Computed values

crystal; space group; system; method; result
Hf2ZrSiO8; P-4m2; on the lattice of Hf2ZrTiO8; PBEsol; "mean nearest-neighbor separation 2.000 Å; mean distance between the silicon site and the 4 closest atoms 1.941 Å"
TaSe₂; -; two-dimensional (2D) nanosheet, +0.75% uniaxial strain along a shortest lattice vector; PBE; "mean nearest-neighbor separation 2.611 Å; separation of the outermost nuclei along the surface normal 3.349 Å; shortest bond length from Se to its first coordination sphere 2.611 Å; first-shell Se bond distance (max.) 2.619 Å; lateral strain ε_lat (in-plane) -0.260 %"
beta-quartz SiO₂; -; +3% biaxial strain in the (11-20) plane, other dimensions held; PBE; "mean nearest-neighbor separation 1.655 Å; shortest bond length from O to its first coordination sphere 1.651 Å; first-shell O bond distance (max.) 1.658 Å"
rhombohedral ordered SnS₁.₂₅Se₀.₇₅; No. 160; +1.6% biaxial strain in the (0001) plane, other dimensions held; LDA; "mean nearest-neighbor separation 2.604 Å; shortest bond length from S to its first coordination sphere 2.564 Å; first-shell S bond distance (max.) 2.599 Å"
SbInSeTe₂; -; two-dimensional (2D) nanosheet, on the lattice of SbBiSeTe2; PBE; "mean nearest-neighbor separation 2.966 Å; separation of the outermost nuclei along the surface normal 6.756 Å; mean distance between the indium site and the 6 closest atoms 2.969 Å"
VCrSe2; C2/m; +2% biaxial strain in the (001) plane, other dimensions held; PBE; "mean nearest-neighbor separation 2.603 Å; shortest bond length from Se to its first coordination sphere 2.590 Å; first-shell Se bond distance (max.) 2.719 Å"
BaSi; Cmcm; on the lattice of BaGe; PBEsol; "mean nearest-neighbor separation 2.978 Å; mean distance between the silicon site and the 2 closest atoms 2.530 Å"
rhombohedral MoAsF; No. 160; +2.25% uniaxial strain along [1-100], other dimensions held; PBE+D3(BJ); "mean nearest-neighbor separation 2.305 Å; shortest bond length from As to its first coordination sphere 2.532 Å; first-shell As bond distance (max.) 2.550 Å"
orthorhombic VBiO₄; No. 65; on the lattice of BiNbO4; r2SCAN; "mean nearest-neighbor separation 1.996 Å; mean distance between the vanadium site and the 6 closest atoms 1.967 Å"
cubic PbLiH₃; No. 221; on the lattice of LiBaH3; PBEsol; "mean nearest-neighbor separation 2.143 Å; mean distance between the lead site and the 12 closest atoms 2.799 Å"
monoclinic Nb₄CN₃; No. 6; -1.5% biaxial strain in the (100) plane, other dimensions held; PBE; "mean nearest-neighbor separation 2.039 Å; shortest bond length from C to its first coordination sphere 2.160 Å; first-shell C bond distance (max.) 2.512 Å"
MnNBr; P-6m2; on the lattice of ReNBr; rVV10; "mean nearest-neighbor separation 2.084 Å; mean first-shell distance at the Mn site 2.471 Å"
rhombohedral Sn₂ZnMgO₆; No. 146; +3.6% biaxial strain in the (0001) plane, other dimensions held; PBEsol; "mean nearest-neighbor separation 2.084 Å; shortest bond length from Mg to its first coordination sphere 2.122 Å; first-shell Mg bond distance (max.) 2.267 Å"
orthorhombic Pt₂VSi₃; No. 26; +3% biaxial strain in the (001) plane, other dimensions held; r2SCAN; "mean nearest-neighbor separation 2.458 Å; shortest bond length from Si to its first coordination sphere 2.400 Å; first-shell Si bond distance (max.) 3.078 Å"
trigonal NbTi₂N₃; No. 164; +2.4% biaxial strain in the (0001) plane, other dimensions held; PBE; "mean nearest-neighbor separation 2.173 Å; shortest bond length from N to its first coordination sphere 2.156 Å; first-shell N bond distance (max.) 2.232 Å"
orthorhombic CaI₂; No. 58; +1.6% uniaxial strain along [010], other dimensions held; PBEsol; "mean nearest-neighbor separation 3.096 Å; shortest bond length from I to its first coordination sphere 3.096 Å; first-shell I bond distance (max.) 3.149 Å"